emplectite BiCuS2 / HSE06+D3 / ΔEf: -0.36 eV atom⁻¹; vs experiment: formation enthalpy = -138.2 kJ/mol (298 K, EMF)
BiAl2S4 [P4/nnc] / r2SCAN meta-GGA / ΔEf: -1.03 eV atom⁻¹
Ca5Ge4Te9 [P-3m1] / r2SCANh / ΔEf: -1.02 eV atom⁻¹
Mg4N12TeV6 [I-43m] / r2SCAN meta-GGA / ΔEf: -0.99 eV atom⁻¹
O8WZnZr2 [I-42m] / DFT (PBEsol) / ΔEf: -2.62 eV atom⁻¹
WO3 (tungstic oxide) [P21/c] / r2SCAN meta-GGA / ΔEf: -2.31 eV atom⁻¹; vs experiment: WO3 (yellow, P21/c): formation enthalpy = -2.177 eV/atom (298 K)
CuGaHgTe4Zn [I-4] / HSE06 hybrid DFT / ΔEf: -0.43 eV atom⁻¹
BeSeTeZn [R3m] / r2SCAN+rVV10 / ΔEf: -0.67 eV atom⁻¹
MnSi2CN2 [P63mc] / r2SCAN meta-GGA / ΔEf: -0.75 eV atom⁻¹
Lu3ZrN4 [Cmmm] / r2SCAN meta-GGA / ΔEf: -2.06 eV atom⁻¹
CoNi4 [I4/m] / r2SCAN meta-GGA / ΔEf: 0.01 eV atom⁻¹
LiOPd2Ti3 [Fd-3m] / r2SCAN meta-GGA / ΔEf: -1.09 eV atom⁻¹
CN3Sc4 [Pm-3m] / r2SCAN meta-GGA / ΔEf: -1.67 eV atom⁻¹
Cs2F4O2W [C2/c] / r2SCAN meta-GGA / ΔEf: -2.90 eV atom⁻¹
CaO2Pt [C2/m] / r2SCAN meta-GGA / ΔEf: -1.83 eV atom⁻¹
As2Rb2Ru [Fd-3m] / r2SCAN meta-GGA / ΔEf: -0.13 eV atom⁻¹
HgZn3Te4 [Pmn21] / r2SCAN+rVV10 / ΔEf: -0.43 eV atom⁻¹
ordered Ba0.5Sr0.5MgZnP2 [P21/m] / r2SCAN+rVV10 / ΔEf: -0.95 eV atom⁻¹
Al2GeHO6Pt2 [P3m1] / r2SCAN+D4 / ΔEf: -1.79 eV atom⁻¹
As4O12Si3 [C2] / r2SCAN+rVV10 / ΔEf: -2.08 eV atom⁻¹
alabandite (manganese monosulfide) / r2SCAN+rVV10 / ΔEf: -1.09 eV atom⁻¹; vs experiment: formation enthalpy = -48.8 kcal/mol (green, I)
ordered Hg0.25Cd0.75 [Pm-3m] / r2SCAN meta-GGA / ΔEf: 0.02 eV atom⁻¹; vs experiment: Cd3Hg (phase not stated): formation enthalpy = -6.52 kJ/mol
ordered Sr0.5Ca0.5O2 [C2/m] / r2SCAN meta-GGA / ΔEf: -2.08 eV atom⁻¹
SiC3 [F-43m] / r2SCAN meta-GGA / ΔEf: 0.94 eV atom⁻¹